Q: What does scalar-relativistic LDA give for an isolated pair of neutral Ar and Sr atoms (lowest electronic state found, relative to the separate atoms) (remark: not checked against measurements)?
A: The two-body interaction energy at 2 Å separation is 3.998 eV, the two-body interaction energy at 2.2 Å separation is 1.899 eV, the two-body interaction energy at 2.4 Å separation is 0.911 eV, the two-body interaction energy at 2.6 Å separation is 0.454 eV, the two-body interaction energy at 2.8 Å separation is 0.237 eV and the two-body interaction energy at 3 Å separation is 0.125 eV.